At the HLE16 level, Sc2SnSiO7 (space group Cm, no. 8) shows a one-third of the trace of the high-frequency dielectric tensor of 3.403 and a polarization-averaged long-wavelength refractive index of 1.845.
At the r2SCAN+D3(BJ) level, HfZr3Se6Te2 (space group P3m1, no. 156) shows a theoretical electronic band gap of 0.00 eV.
According to SOGGA, vanadium monoxide (VO) (space group R-3m, no. 166) has a density of electronic states g(E) within roughly 0.2 eV on either side of the Fermi level of 0.682 states/eV per atom and a mean Fermi velocity ⟨vF⟩ of 4.710 10⁵ m/s.
According to hybrid DFT (HSE06), PtAg (space group Pmmn) (remark: doubtful) has a volume of 16.2 Å^3/atom.
At the DFT-PBEsol level, InAlPSb (space group P3m1, no. 156) shows a c44 of 22.64 GPa, a νH of 0.290, an empirical-model Hv of 4.340 GPa, an aggregate compressional wave velocity VP of 4.644 km/s, a shear sound speed (polycrystalline) of 2.526 km/s and a Debye temperature from elastic constants of 279.1 K.
At the PBEsol on HSE06 bands+SOC level, chalcopyrite silver aluminum telluride shows an isotropically averaged electron mobility μe at 300 K of 1241 cm²/Vs, a μe in the basal plane at 300 K of 1220 cm²/Vs, an electron mobility μe in the c direction at 300 K of 1282 cm²/Vs, an orientation-averaged mobility of holes at 300 K of 192.4 cm²/Vs, a basal-plane μp at 300 K of 162.4 cm²/Vs and a c-axis μp at 300 K of 252.3 cm²/Vs.
According to PET-OMat-S (machine-learned potential), PbGe5Si2 (space group Pmm2, no. 25) has an E_f of 0.13 eV/atom.
According to WC, Zr2Sn (space group Cmmm, no. 65) has a density of electronic states g(E) within roughly 0.2 eV on either side of the Fermi level of 0.793 states/eV per atom.
At the DFT-PBEsol level, Sr2BiSb2 (space group Immm, no. 71) shows a density of 6.432 g/cm^3, an average nearest-neighbour interatomic distance of 3.242 Å, an a of 4.541 Å, a b of 7.617 Å, a unit-cell edge length c of 9.371 Å and an average Sr-site bond length (8 nearest neighbors) of 3.450 Å.
According to DFT-PBEsol, VAu (space group P2_1/m, no. 11) has a density of electronic states g(E) within roughly 0.2 eV on either side of the Fermi level of 0.868 states/eV per atom, a mean Fermi velocity ⟨vF⟩ of 3.376 10⁵ m/s, a Voigt–Reuss–Hill shear modulus of 34.49 GPa, a Hill Young's modulus EH of 97.46 GPa, a νH of 0.413 and an aggregate compressional wave velocity VP of 4.130 km/s.
According to PET-OMat-S (machine-learned potential), MgPb2SnSe4 (space group C2/m) (at 3 GPa) has a lowest optical phonon frequency at Γ (imaginary shown as negative) of 48.48 1/cm.
At the PBEsol on HSE06 bands+SOC level, half-Heusler YPdSb ((001) plane strained biaxially by -1.2%) shows an isotropically averaged electron mobility μe at 300 K of 134.5 cm²/Vs, a mean mobility of electrons parallel to the strained plane at T = 300 K of 111.5 cm²/Vs, an out-of-plane component of the electron mobility μn under in-plane strain (300 K) of 180.6 cm²/Vs, an orientation-averaged mobility of holes at 300 K of 1486 cm²/Vs, an in-plane averaged hole mobility μh (strained plane, T = 300 K) of 1466 cm²/Vs and a hole mobility perpendicular to the strained plane at 300 K of 1526 cm²/Vs.